Calculated properties

Compound  Space group  Functional  Remark  Result
LaAu2InGa  P4/nmm  DFT-r2SCAN  -  reflectance dip wavelength 440 nm; reflectivity at the dip wavelength 42 %
cubic ScHfPtZn  F-43m, #216  DFT-r2SCAN  -  B0 136 GPa
monoclinic Y4Ta2In3C3  C2/c, #15  DFT-r2SCAN  -  computed Eg^SOC 0.00 eV
tetragonal ZrAl2Si  I4/mmm, #139  DFT-r2SCAN  -  mean net atomic charge of Zr from Bader analysis 1.07 e; mean net atomic charge of Al from Bader analysis 0.10 e; mean net atomic charge of Si from Bader analysis -1.28 e
cubic Cr2Al3  P4132, #213  DFT-r2SCAN  -  magnitude of the Al quadrupole coupling constant 8.15 MHz; highest-frequency Al NQR line 2.39 MHz
monoclinic Sr3Pt2In3  C2/m, #12  DFT-r2SCAN  -  mean net atomic charge of Sr from Bader analysis 1.35 e; mean net atomic charge of Pt from Bader analysis -1.30 e; mean net atomic charge of In from Bader analysis -0.48 e
rhombohedral ScCoRh2Ga4  R-3m, #166  DFT-r2SCAN  -  minimum rhodium–gallium bond distance d_min 2.51 Å; minimum cobalt–gallium bond distance d_min 2.52 Å; minimum scandium–gallium bond distance d_min 2.82 Å
Ba2NiPtN  P4/mmm  DFT-r2SCAN  -  shear elastic modulus 31.2 GPa; Young's modulus of elasticity 81.7 GPa; Poisson ratio 0.31; crystallographic density Dx 7.94 g/cm3; K 69.4 GPa; universal anisotropy index (5G_V/GR + KV/KR − 6) 2.1
orthorhombic Sr5GeSb2  Pnma, #62  r²SCAN+rVV10  -  formation energy relative to the convex hull 0.0 meV atom⁻¹; cohesive energy (E_coh) 3.49 eV atom⁻¹; crystallographic density Dx 4.41 g/cm3; formation energy with SOC -1.064 eV atom⁻¹
Y3Mg3C  Fd-3m  DFT-r2SCAN  metallic, and in good metals electrons carry most of the heat  Pugh's ratio B/G 1.77; longitudinal sound velocity vL 5.48 km/s; shear-wave speed cs 3.11 km/s; average speed of sound 3.46 km/s; Debye characteristic temperature 361 K; minimal lattice thermal conductivity (k_min) 0.80 W m-1 K-1
tetragonal La2Rh4PtSb3  P-4m2, #115  DFT-r2SCAN  -  cell volume per atom 21 Å³/atom
triclinic SrYCoO4  P1, #1  r²SCAN+U  -  mean net atomic charge of Sr from Bader analysis 1.58 e; mean net atomic charge of Y from Bader analysis 2.21 e; mean net atomic charge of Co from Bader analysis 1.49 e; mean net atomic charge of O from Bader analysis -1.32 e